compound, space group, functional, L* value, color coordinate a*, b*, metric chroma C*_ab
hexagonal Sc4ZnSnN2, "P-6m2, No. 187", r2SCAN meta-GGA, 74, 4, 11, 11
tetragonal Y2Ni4GeP3, "P4mm, No. 99", r2SCAN meta-GGA, 73, 1, 3, 3
cubic GaTh4Se3, "Pm-3m, No. 221", r2SCAN+rVV10, 73, 1, 6, 6
monoclinic SrPdSn, "C2/m, No. 12", r2SCAN meta-GGA, 77, -1, 11, 11
Ni6ZnGa5, Cmmm, r2SCAN meta-GGA, 70, 2, -1, 2
monoclinic InSn4Bi, "C2/m, No. 12", r2SCAN meta-GGA, 92, -1, 0.00, 1
monoclinic HfPd2Au4, "C2/m, No. 12", r2SCAN meta-GGA, 78, 0.00, 4, 4
rhombohedral V2Mo2Al3, "R-3m, No. 166", r2SCAN meta-GGA, 81, -3, 5, 6
ScNbCo2, P4/mmm, r2SCAN meta-GGA, 77, 0.00, -1, 1
rhombohedral InHfS2, "R-3m, No. 166", r2SCAN meta-GGA, 63, 26, -4, 27
tetragonal Ba2MnS4, "I4/mmm, No. 139", r2SCAN+rVV10, 59, 1, -10, 10
LaY2Ni2, C2/c, r2SCAN meta-GGA, 79, -1, 0.00, 1